| compound | space group | case | functional | remark | result |
|---|---|---|---|---|---|
| Sr2MnGe2OS6 | P-421m | Sb substituting for Ge, 1 in 8 | r2SCAN meta-GGA | not the ground state; doubtful | total spin moment per cell 21 μB |
| SrLaY2Co | P4/mmm | neutral Y-on-Sr antisite, 30-atom cell | r2SCAN meta-GGA | - | average outward displacement of the defect's nearest neighbors -0.099 Å; largest displacement of a host atom 0.143 Å |